Calculated properties

8H hexagonal MnBaO3 was studied in DFT-r2SCAN, where its AFM–PM transition temperature TN equals 175 K, its MFA critical temperature Tc equals 375 K, its paramagnetic Curie–Weiss temperature equals -389 K, its energy width of the spin-wave spectrum equals 69 meV, its maximum spin-wave velocity equals 23 km s⁻¹ and its smallest spin wave velocity equals 13 km s⁻¹. When MnBaO3 (2H) is measured, the Néel temperature is 59 K.
Within r2SCAN+SOC, tetragonal RhMn2Cr in P4/mmm is found to have a MAE per unit volume of 0.12 MJ/m³, an E_MCA of 0.014 meV per magnetic atom, an anisotropy field of 0.31 T, a magnetic hardness parameter √(K/(μ₀M_s²)) of 0.40 and a BH_max limit of 162 kJ/m³.
Within r2SCAN+SOC, tetragonal Ni14FeMn in P4/mmm is found to have a MAE per unit volume of -0.12 MJ/m³ and an E_MCA of -0.0079 meV per magnetic atom.
monoclinic Au2MgF8 in P2_1/c was studied in DFT-r2SCAN, where its electric field gradient Vzz at Au equals -25.7 ×10²¹ V/m² and its η of the EFG at Au equals 0.11.
hexagonal Ga3AuLa3Ge2 in P-62m was studied in DFT-r2SCAN, where its Au NQCC (absolute value) equals 88.3 MHz and its maximum gold nuclear quadrupole resonance (NQR) frequency equals 44.2 MHz.
Hf2MnPt9 in P4/mmm was studied in r2SCAN+SOC, where its manganese orbital moment m_orb for S ∥ c equals 0.029 μB and its Mn orbital magnetic moment (spin quantization axis along [110]) equals 0.026 μB.
Within DFT-r2SCAN, rhombohedral YNaS2 in R-3m is found to have a hole-polaron mass m_pol of 1.7 mₑ.
Within DFT-HSE06, the Ti(Ga) defect in zinc-blende GaAs is found to have a donor level (+/0) above Ev of 0.31 eV, a donor level (+/0) below Ec of 1.04 eV, an acceptor level (0/-) above Ev of 1.17 eV and an acceptor level (0/-) below Ec of 0.18 eV. In the lab, GaAs (F-43m) shows a defect level above the valence band of 0.6 eV (for Ti, donor, Ti3+/Ti4+, Ga site, capacitance spectroscopy), a defect level below the conduction band of 1 eV (for Ti, donor, substitutional, DLTS and capacitance transient) and a defect level above the valence band of 1.29 eV (for Ti, acceptor (-/0), substitutional on cation site).
The N(O) defect in cubic Li2O in Fm-3m was studied in r2SCAN with HSE06 band edges, where its double donor level (2+/+) above Ev equals 0.04 eV and its double donor level (2+/+) below Ec equals 6.61 eV.
Within DFT-r2SCAN, monoclinic InZnBa3 in P2_1/c is found to have an electric field gradient Vzz at Zn of 4.05 ×10²¹ V/m², a η of the EFG at Zn of 0.90, a Zn NQCC (absolute value) of 12.0 MHz, a maximum zinc nuclear quadrupole resonance (NQR) frequency of 3.22 MHz, an electric field gradient Vzz at In of 5.72 ×10²¹ V/m² and a η of the EFG at In of 0.99.
Within r2SCAN+SOC, orthorhombic Fe5V3Ti4 in Amm2 is found to have a MAE per unit volume of 0.25 MJ/m³, an E_MCA of 0.031 meV per magnetic atom, an anisotropy field of 1.9 T, a magnetic hardness parameter √(K/(μ₀M_s²)) of 1.70 and a BH_max limit of 21 kJ/m³.
orthorhombic Au2Ba3Ge2 in Immm was studied in DFT-r2SCAN, where its electric field gradient Vzz at Au equals 31.4 ×10²¹ V/m², its η of the EFG at Au equals 0.46, its Au NQCC (absolute value) equals 416 MHz and its maximum gold nuclear quadrupole resonance (NQR) frequency equals 215 MHz.
Within r2SCAN+SOC, tetragonal Pt3Rh4Ni in I4/mmm is found to have a MAE per unit volume of 1.44 MJ/m³, an E_MCA of 1.0 meV per magnetic atom, an anisotropy field of 8.4 T, a magnetic hardness parameter √(K/(μ₀M_s²)) of 3.12 and a BH_max limit of 37 kJ/m³.
Within r2SCAN+SOC, tetragonal Bi4Pd15V in P4/mmm is found to have a vanadium orbital moment m_orb for S ∥ c of 0.019 μB and a V orbital magnetic moment (spin quantization axis along [110]) of 0.040 μB.
Within r2SCAN with HSE06 band edges, F on O's site in Ba2ZnGe2O7 in P-421m (site 8f at 0.08 0.18 0.81, in the growth that favours it most) is found to have a defect formation energy with EF halfway between the VBM and CBM of 0.39 eV.
Within r2SCAN+rVV10 with HSE06 band edges, CaCN2(01-12) on a Bi2O2Se(101) substrate (remark: this method missed its lab check) is found to have a conduction band offset Ec(CaCN2) − Ec(Bi2O2Se) of 3.43 eV.